Computed values

With hybrid DFT (HSE06), we obtain for interstitial O near the interface of orthorhombic HfO2(100) on amorphous SiO2 (5.6 Å into the orthorhombic HfO2 from interface 2, bonded to 3 Hf + 1 O at charge 0, bonded to 3 Hf at charge -2) (remark: one site in one model; a metastable level; this method missed its lab check) a frozen-geometry -1 → -2 transition level above the valence-band top of orthorhombic HfO2 of 3.73 eV, a reorganisation energy released in charge state -2 after vertical charge transition from -1 of 1.91 eV, a frozen-geometry -2 → -1 transition level above the valence-band top of orthorhombic HfO2 of 0.43 eV, a reorganisation energy released in charge state -1 after vertical charge transition from -2 of 1.40 eV and a mass-weighted atomic displacement on charge capture or emission, ΔQ (-1/-2) of 3.5 amu^½ Å.